Simulation summary

ordered Mg₀.₇₅Zn₀.₂₅O (Pmmm) by hybrid DFT (HSE06) -> theoretical direct gap Eg,dir 5.341 eV
Pb₃CdSTe₃ (R3m) by hybrid DFT (HSE06) -> theoretical direct gap Eg,dir 1.151 eV
NaGaSi (P6₃/mmc) by DFT (LDA) -> theoretical direct gap Eg,dir 0.570 eV
K₃Ca₂F₇ (I4/mmm) by hybrid DFT (HSE06) -> theoretical direct gap Eg,dir 8.176 eV
Y₂InCu₃O₆ (C2/m) by hybrid DFT (HSE06) -> theoretical direct gap Eg,dir 3.228 eV
ordered Mg₀.₅Hg₀.₅S₀.₂₅Se₀.₇₅ (P3m1), ε_biax = -2% in the (101̄0) plane by hybrid DFT (HSE06) -> theoretical direct gap Eg,dir 0.921 eV, strain energy 4.966 meV per atom, mean in-plane stress (negative in compression) -1.467 GPa
AgCuAl₂O₄ (P6̄m2), ε_biax = +1% in the (0001) plane by vdW-DF-cx -> theoretical direct gap Eg,dir 2.001 eV
hexagonal magnesium boron nitride, under an applied pressure of 4 GPa by hybrid DFT (HSE06) -> theoretical direct gap Eg,dir 2.646 eV